tetragonal MoTaC₂ in P4/mmm, no. 123 by RPA@r2SCAN -> energy of mixing from TaC and MoC in the Fm-3m structure 5.886 meV/atom